Calculated properties

## Ga dangling bond (backed by three N) with added Cl near the interface of Al2O3 on Al0.25Ga0.75N(0001), 0.8 Å into the Al0.25Ga0.75N from its (0001) gallium-face interface with Al2O3 (interface 1)
TASK results
remark: one site in one model; shallow levels aren't counted; a lower structure may be missing
stable charge across the gap of Al0.25Ga0.75N: 0.00 e

## N dangling bond (backed by two Al and one Ga) with O in place of the N near the interface of SiO2 on the polar faces of Al0.25Ga0.75N, 1.0 Å into the Al0.25Ga0.75N from its (000-1) nitrogen-face interface with SiO2 (interface 2)
HSE06 results
remark: one site in one model; shallow levels aren't counted
stable charge across the gap of Al0.25Ga0.75N: 0.00 e

## an N dangling bond (backed by two Si and one Ga) near the interface of Si3N4 on the polar faces of Al0.25Ga0.75N, 1.4 Å into the amorphous Si3N4 from interface 1, the metal face, (0001), of Al0.25Ga0.75N against Si3N4
r²SCAN results
remark: one site in one model; shallow levels aren't counted
stable charge across the gap of Al0.25Ga0.75N: -1 e